Calculated properties

| Crystal | Symmetry | observed | Theory | Result |
|---|---|---|---|---|
| Ag3AuTe2 | I4132 | density = 9.214 g/cm³ (petzite, X-ray) | r2SCAN+rVV10 | calculated density 9.25 g/cm³; ΔE vs. competing phases 2 meV per atom; cohesive energy (E_coh) 3.13 eV per atom |
| Hf2Zn | I4/mmm | - | r²SCAN | calculated density 11.98 g/cm³; ΔE vs. competing phases -14 meV per atom; cohesive energy (E_coh) 4.93 eV per atom; N(EF) 0.67 per eV per atom |